We ran PBE on rock-salt TmN and found that its cell length a is 4.826 Å, its mass density is 10.81 g/cm^3, its mean nearest-neighbour distance is 2.413 Å, its minimum distance from N to its nearest neighbors is 2.413 Å and its longest N bond length in the first coordination shell is 2.413 Å. Measurements on it find a = 4.802 Å (NaCl type) and a density of 10.923 g/cm³ (X-ray).

We ran PBE+D3(BJ) on ordered Cd0.25Hg0.75Br2 (P-42m) (under biaxial strain of -1% in the (001) plane) and found that its cell length a is 5.853 Å, its lattice parameter c is 11.58 Å, its mass density is 5.665 g/cm^3, its mean nearest-neighbour distance is 2.650 Å, its minimum distance from Br to its nearest neighbors is 2.630 Å and its longest Br bond length in the first coordination shell is 2.665 Å.